First-principles data

At the r2SCAN+rVV10 level, a C atom (bonded to 3 H and N) of intact adsorbed HNEtMe on adsorbate-free Rh(111) (surface coverage 1.01 nm⁻²) shows a smallest bonded C–H distance of 1.09 Å, a C-H bond length (max) of 1.10 Å, a length of the C–N bond of 1.47 Å and a vertical offset Δz from the highest non-H atom of the pre-adsorption surface of 3.0 Å.